Calculated properties

Task: estimate the PBE0-D3(BJ)/SMD//B3LYP-D4 result for the breaking of the Si-N bond by HF2⁻(aq) in SiN_x modeled as the cluster Si(NH2)2F-NHSiH3 (2 additional explicit water molecules, 1 M etchant, associative mechanism) (remark: this method missed its lab check; probably overstates the barrier, as another protonated group would leave first; ωB97M-V's Si-N barriers are far below those from measured etch rates).
Answer: Gibbs energy of activation at 25 °C taken as the largest increase from the reactants or any preceding minimum 64.1 kJ mol⁻¹ and log10(k_Eyring/s⁻¹) per bond at 25 °C with 1 mol/L etchant 1.6